Calculated properties

Crystal	Symmetry	Case	Method	Volume per atom [A^3/atom]
orthorhombic CdCoF5	Immm, orthorhombic	ferromagnetic (001) planes stacked antiferromagnetically	r²SCAN	14